{"compound": "CoRuHfSc(110)", "space_group": "#216", "system": "film thickness 4.4 Å", "method": "r2SCAN", "γ_surf [J m-2]": 2.07}
{"compound": "In3Zr5", "system": "(110) film, t_film ≈ 8 Å, surface ∥ parent {101}_tet, Sn replacing the outermost In", "method": "HSE12", "work function [eV]": 4.08}
{"compound": "AgCu9", "space_group": "Cmmm", "method": "r2SCAN", "E_f [eV atom⁻¹]": 0.04}
{"compound": "CrNaK2F6(110)", "space_group": "#225", "system": "film thickness 11.7 Å", "method": "LDA", "valence band maximum below the vacuum level [eV]": 4.54}
{"compound": "ZnMgSi2O6(001)", "space_group": "#15", "system": "film thickness 9.9 Å", "method": "rigid-ion Morse (force field)", "γ_surf [J m-2]": 1.62}
{"compound": "NiMoTiHf(110)", "space_group": "#99", "system": "film thickness 4.5 Å", "method": "r2SCAN", "γ_surf [J m-2]": 2.12}
{"compound": "ordered Mg0.4Cd0.6S(11-20)", "space_group": "#166", "system": "film thickness 5.6 Å", "method": "SevenNet-l3i5 (machine-learned potential)", "γ_surf [J m-2]": 0.74}
{"compound": "RhBa2", "space_group": "#164", "system": "H_i^0 defect, Rh-rich case, periodic cell with 36 atoms", "method": "HSE06", "remark": "doubtful: it includes the strain energy of another functional's geometry", "formation enthalpy [eV]": -0.81}
{"compound": "Cu4YMg", "space_group": "#216", "system": "Au_Cu defect, site fraction 1/16", "method": "PBEsol", "substitutional energy [eV]": -0.71}
{"compound": "CrIr5", "space_group": "P4/mmm", "system": "(110) surface, 5.7 Å film", "method": "r2SCAN+rVV10", "average DOS within approximately ±0.2 eV of the Fermi level [states/eV per atom]": 1.182, "near-EF spin polarization [%]": 6.77, "largest local spin magnetic moment μ_spin [Bohr magnetons]": 3.282}
{"compound": "Mo2WZrS8", "space_group": "#156", "system": "Bi_Mo defect (site 2 of 2), site fraction 1/8", "method": "LDA", "remark": "doubtful: it includes the strain energy of another functional's geometry", "substitutional energy [eV]": 5.92}
{"compound": "In5S7", "space_group": "#12", "system": "v_In^0 defect (site 3 of 3), periodic cell with 36 atoms", "method": "PBEsol+D3(BJ)", "average DOS within approximately ±0.4 eV of the Fermi level [states/eV per atom]": 0.089}